Computed values

Calculations on B-doped Σ7 (321)[-111] symmetric tilt grain boundary in bcc Mo (Γ = 1/0.93 atoms/nm²) with RPBE (remark: only its sign in r2SCAN was checked against measurements) yield a Rice-Wang change in the work of separation per solute atom (negative if embrittling) (solute at its most stable site on either fracture surface) of 0.60 eV.
Calculations on P at the Σ7 (0001) twist grain boundary in hcp Ru (one solute atom per 1.33 nm²) with DFT-PBEsol (remark: only its sign in r2SCAN was checked against measurements) yield a Rice-Wang change in the work of separation per solute atom (negative if embrittling) (solute at its most stable site on either fracture surface) of -1.32 eV.
Calculations on interstitial F at the coincidence interface of B20 CoSi(001) with Ta-terminated WC-type TaN(0001) (one solute atom per 1.54 nm², matched at 8:21 surface cells, rotated by 0°, TaN strained by -0.5% and -1.5%) with RPBE (remark: the same calculation in r2SCAN missed its lab check; an idealized interface, with no sites tried inside the TaN; the interface was relaxed in a higher electronic state; the host has moments that may be an artifact; the conductor would break within itself first) yield a Rice-Wang change in the work of separation per solute atom (negative if embrittling) (solute on the TaN fracture surface) of -3.34 eV.
With RPBE, we obtain for N at the coincidence boundary between Ir (111) and TiN (001) (area per solute 1.02 nm², supercell with 16:11 surface cells, rotation angle 4.3°, in-plane strains in TiN of 3.6% and 0.3%) (remark: the same calculation in r2SCAN missed its lab check; an idealized interface, with no sites tried inside the TiN) a Rice-Wang change in the work of separation per solute atom (negative if embrittling) (solute on the TiN fracture surface) of -0.04 eV.
With DFT-r2SCAN, we obtain for Rh (fcc) sigma-9 (114)[1-10] symmetric tilt boundary containing F (Γ = 1/1.23 atoms/nm²) (remark: only its sign was checked against measurements; the host has moments that may be an artifact; the fracture surfaces are metastable) a Rice-Wang change in the work of separation per solute atom (negative if embrittling) (solute at its most stable site on either fracture surface) of -3.43 eV and a change in the work of separation per area (solute at its most stable site on either fracture surface) of -0.45 J/m².
With DFT-PBEsol, we obtain for zinc solute at the Σ7 CSL symmetric tilt boundary (321)[-111] in fcc copper (Γ = 1/0.96 atoms/nm²) (remark: only its sign in r2SCAN was checked against measurements) a Rice-Wang change in the work of separation per solute atom (negative if embrittling) (solute left where the cleavage finds it) of -0.10 eV.
Calculations on B substituting for Si at the coincidence interface of C54 TiSi2(001) with Ti-terminated TiN(111) (one solute atom per 1.38 nm², matched at 7:19 surface cells, rotated by 4.2°, TiN strained by -3.1% and -3.6%, with a the shortest axis and c the longest) with DFT-PBEsol (remark: the same calculation in r2SCAN missed its lab check; an idealized interface, with no sites tried inside the TiN; the host has moments that may be an artifact; the interface was relaxed in a higher electronic state; the conductor would break within itself first) yield a Rice-Wang change in the work of separation per solute atom (negative if embrittling) (solute on the TiSi2 fracture surface) of -0.72 eV.
Calculations on interstitial N at the (131) twin boundary in C54 TiSi2 (one solute atom per 0.73 nm², with a the shortest axis and c the longest) with DFT-PBEsol (remark: not checked against measurements) yield a Rice-Wang change in the work of separation per solute atom (negative if embrittling) (solute left where the cleavage finds it) of -0.72 eV.
Calculations on interfacial W at coincident Mo(110)/3C-SiC(111) (Si-terminated) (area per solute 0.84 nm², supercell with 6:5 surface cells, rotation angle 19.5°, in-plane strains in SiC of 2.3% and 0.2%) with DFT-PBEsol (remark: the same calculation in r2SCAN missed its lab check; an idealized interface, with no sites tried inside the SiC) yield a Rice-Wang change in the work of separation per solute atom (negative if embrittling) (solute on the Mo fracture surface) of -0.01 eV.
Calculations on F at the Cu/β-Si3N4 coincidence phase boundary, (111) plane of Cu against (0001) plane of β-Si3N4 (area per solute 0.50 nm², supercell with 9:1 surface cells, rotation angle 0°, in-plane strains in Si3N4 of -0.3% and -0.3%) with RPBE (remark: the same calculation in r2SCAN missed its lab check; an idealized interface, with no sites tried inside the Si3N4; the conductor would break within itself first; the fracture surfaces are metastable; includes a transfer of charge that parted faces wouldn't have) yield a Rice-Wang change in the work of separation per solute atom (negative if embrittling) (solute on the Si3N4 fracture surface) of -0.88 eV.
Calculations on silicon atom in place of aluminum at the Σ5 [001](210) symmetric tilt grain boundary in L12 Al3Sc (Γ = 1/1.12 atoms/nm²) with RPBE (remark: not checked against measurements) yield a Rice-Wang change in the work of separation per solute atom (negative if embrittling) (solute left where the cleavage finds it) of -0.02 eV.
With DFT-r2SCAN, we obtain for lead solute at the Σ7 CSL symmetric tilt boundary (321)[-111] in fcc aluminum (Γ = 1/1.19 atoms/nm²) (remark: only its sign was checked against measurements) a Rice-Wang change in the work of separation per solute atom (negative if embrittling) (solute left where the cleavage finds it) of -0.77 eV and a change in the work of separation per area (solute left where the cleavage finds it) of -0.10 J/m².
Calculations on S substituting for Mo at the coincidence interface of tetragonal MoSi2(110) with bcc Ta(110) (areal solute density 1/1.06 nm⁻², commensurate 3:7 surface cells, θ = 24.7°, ε(Ta) = 1.4%, -3.1%) with DFT-PBEsol (remark: the same calculation in r2SCAN missed its lab check; an idealized interface, with no sites tried inside the Ta; the conductor would break within itself first) yield a Rice-Wang change in the work of separation per solute atom (negative if embrittling) (solute on the Ta fracture surface) of -4.39 eV.
Calculations on Cu occupying Mo sites at the coincidence-lattice interface of tetragonal MoSi2(110) against Ti-terminated TiN(111) (area per solute 0.71 nm², supercell with 4:9 surface cells, rotation angle 0.1°, in-plane strains in TiN of 0.9% and 0.6%) with RPBE (remark: the same calculation in r2SCAN missed its lab check; an idealized interface, with no sites tried inside the TiN; the conductor would break within itself first) yield a Rice-Wang change in the work of separation per solute atom (negative if embrittling) (solute on the MoSi2 fracture surface) of -0.68 eV.
With RPBE, we obtain for Ni at the coincidence interface of Ru(0001) with β-Si3N4(0001) (area per solute 1.58 nm², supercell with 25:3 surface cells, rotation angle 30°, in-plane strains in Si3N4 of 2.6% and 2.6%) (remark: the same calculation in r2SCAN missed its lab check; an idealized interface, with no sites tried inside the Si3N4; includes a transfer of charge that parted faces wouldn't have) a Rice-Wang change in the work of separation per solute atom (negative if embrittling) (solute on the Si3N4 fracture surface) of 1.12 eV.
With DFT-PBEsol, we obtain for interstitial C at the metastable form of the coincidence interface of IrAl(110) with O-terminated α-quartz SiO2(0001) (area per solute 1.27 nm², supercell with 10:6 surface cells, rotation angle 0°, in-plane strains in SiO2 of 1.4% and -0.6%) (remark: the same calculation in r2SCAN missed its lab check; an idealized interface, with no sites tried inside the SiO2; the partner has distorted; the clean interface may be only metastable; the conductor would break within itself first; the fracture surfaces are metastable; the bare oxygen-rich face may have a lower form) a Rice-Wang change in the work of separation per solute atom (negative if embrittling) (solute on the IrAl fracture surface) of 0.03 eV.
With RPBE, we obtain for S substituting for Ni at the Σ5 (210)[001] symmetric tilt grain boundary in fluorite NiSi2 (one solute atom per 1.30 nm²) (remark: not checked against measurements; the cut leaves faces that lie above the crystal's plain ones) a Rice-Wang change in the work of separation per solute atom (negative if embrittling) (solute left where the cleavage finds it) of -1.36 eV.
With DFT-r2SCAN, we obtain for Ag substituting for Al at the Σ5 (310)[001] symmetric tilt grain boundary in NiAl with the CsCl structure (Γ = 1/0.78 atoms/nm²) (remark: not checked against measurements; the host has moments that may be an artifact) a Rice-Wang change in the work of separation per solute atom (negative if embrittling) (solute at its most stable site on either fracture surface) of -0.47 eV, a change in the work of separation per area (solute at its most stable site on either fracture surface) of -0.10 J/m² and a free-surface segregation energy from a substitutional site in bulk NiAl (negative if bound) (solute at its most stable site on either fracture surface) of -1.17 eV.
With DFT-PBEsol, we obtain for S_Ru at the Σ3 (111)[1-10] STGB in CsCl-type RuAl (Γ = 1/0.62 atoms/nm²) (remark: not checked against measurements; the fracture surfaces are metastable) a Rice-Wang change in the work of separation per solute atom (negative if embrittling) (solute at its most stable site on either fracture surface) of -2.72 eV.
Calculations on F at the coincidence interface of Mo(110) with N-terminated TiN(111) (one solute atom per 0.98 nm², matched at 14:13 surface cells, rotated by 0.8°, TiN strained by 0.2% and -2.7%) with RPBE (remark: the same calculation in r2SCAN missed its lab check; an idealized interface, with no sites tried inside the TiN; the fracture surfaces are metastable) yield a Rice-Wang change in the work of separation per solute atom (negative if embrittling) (solute on the Mo fracture surface) of -3.41 eV.
With RPBE, we obtain for Zn substituting for Cu at the (101)[010] symmetric tilt grain boundary in θ-CuAl2 (one solute atom per 0.92 nm²) (remark: not checked against measurements; a lower structure of the clean boundary exists) a Rice-Wang change in the work of separation per solute atom (negative if embrittling) (solute at its most stable site on either fracture surface) of -0.44 eV.
With DFT-PBEsol, we obtain for fluorine at the coincidence-lattice interface of copper (111) with the nitrogen-terminated (111) face of TiN (area per solute 0.66 nm², supercell with 4:3 surface cells, rotation angle 30°, in-plane strains in TiN of -2.4% and -2.4%) (remark: the same calculation in r2SCAN missed its lab check; an idealized interface, with no sites tried inside the TiN) a Rice-Wang change in the work of separation per solute atom (negative if embrittling) (solute on the TiN fracture surface) of -2.50 eV.
Calculations on N at the coincidence boundary between Mo (110) and Ru (0001) (areal solute density 1/1.05 nm⁻², commensurate 15:16 surface cells, θ = 24.7°, ε(Ru) = 3%, 0.9%) with DFT-PBEsol (remark: the same calculation in r2SCAN missed its lab check; an idealized interface, with no sites tried inside the Ru) yield a Rice-Wang change in the work of separation per solute atom (negative if embrittling) (solute on the Mo fracture surface) of -1.54 eV.
Calculations on S substituting for Si at the metastable form of the coincidence interface of Si-terminated NiSi2(111) with N-terminated TiN(111) (one solute atom per 0.88 nm², matched at 7:12 surface cells, rotated by 10.9°, TiN strained by -2.8% and -2.8%) with DFT-r2SCAN (remark: this method missed its lab check; an idealized interface, with no sites tried inside the TiN; the clean interface may be only metastable; the conductor would break within itself first; the fracture surfaces are metastable) yield a Rice-Wang change in the work of separation per solute atom (negative if embrittling) (solute on the NiSi2 fracture surface) of -1.78 eV and a change in the work of separation per area (solute on the NiSi2 fracture surface) of -0.32 J/m².
With DFT-PBEsol, we obtain for W at the Ru(0001)/Ta-terminated WC-type TaN(0001) coincidence interface (area per solute 1.01 nm², supercell with 16:13 surface cells, rotation angle 13.9°, in-plane strains in TaN of 2.2% and 2.2%) (remark: the same calculation in r2SCAN missed its lab check; an idealized interface, with no sites tried inside the TaN; the conductor would break within itself first) a Rice-Wang change in the work of separation per solute atom (negative if embrittling) (solute on the TaN fracture surface) of 2.11 eV.
With DFT-PBEsol, we obtain for interstitial N at the coincidence interface of Si-terminated CoSi2(111) with bcc Ta(110) (areal solute density 1/1.22 nm⁻², commensurate 5:8 surface cells, θ = 24.7°, ε(Ta) = 0.5%, -1.5%) (remark: the same calculation in r2SCAN missed its lab check; an idealized interface, with no sites tried inside the Ta; the conductor would break within itself first) a Rice-Wang change in the work of separation per solute atom (negative if embrittling) (solute on the Ta fracture surface) of -0.80 eV.
With RPBE, we obtain for sulfur solute at the Σ7 CSL symmetric tilt boundary (321)[-111] in fcc iridium (Γ = 1/0.83 atoms/nm²) (remark: only its sign in r2SCAN was checked against measurements) a Rice-Wang change in the work of separation per solute atom (negative if embrittling) (solute left where the cleavage finds it) of -1.89 eV.
Calculations on Mn at the coincidence interface of Cu(111) with Ti(0001) (one solute atom per 0.66 nm², matched at 4:3 surface cells, rotated by 30°, Ti strained by -0.6% and -0.6%) with DFT-PBEsol (remark: the same calculation in r2SCAN missed its lab check; an idealized interface, with no sites tried inside the Ti; the conductor would break within itself first) yield a Rice-Wang change in the work of separation per solute atom (negative if embrittling) (solute on the Cu fracture surface) of 0.16 eV.
Calculations on interfacial C at coincident Ru(0001)/3C-SiC(111) (Si-terminated) (area per solute 0.76 nm², supercell with 4:3 surface cells, rotation angle 30°, in-plane strains in SiC of 1.4% and 1.4%) with DFT-PBEsol (remark: the same calculation in r2SCAN missed its lab check; an idealized interface, with no sites tried inside the SiC) yield a Rice-Wang change in the work of separation per solute atom (negative if embrittling) (solute on the Ru fracture surface) of -0.98 eV.
With DFT-PBEsol, we obtain for W substituting for Ir at the Σ3 (111)[1-10] symmetric tilt grain boundary in CsCl-type IrAl (one solute atom per 0.62 nm²) (remark: not checked against measurements; the fracture surfaces are metastable) a Rice-Wang change in the work of separation per solute atom (negative if embrittling) (solute at its most stable site on either fracture surface) of -1.19 eV.
Calculations on tin solute at the Σ7 CSL symmetric tilt boundary (321)[-111] in fcc gold (Γ = 1/0.95 atoms/nm²) with RPBE (remark: only its sign in r2SCAN was checked against measurements) yield a Rice-Wang change in the work of separation per solute atom (negative if embrittling) (solute left where the cleavage finds it) of -0.24 eV.
Calculations on cobalt at the coincidence-lattice interface of molybdenum (110) with the tantalum-terminated (0001) face of WC-type TaN (area per solute 1.05 nm², supercell with 15:14 surface cells, rotation angle 0.4°, in-plane strains in TaN of 1.4% and -0.7%) with DFT-r2SCAN (remark: this method missed its lab check; an idealized interface, with no sites tried inside the TaN; the host has moments that may be an artifact) yield a Rice-Wang change in the work of separation per solute atom (negative if embrittling) (solute on the TaN fracture surface) of -0.41 eV and a change in the work of separation per area (solute on the TaN fracture surface) of -0.06 J/m².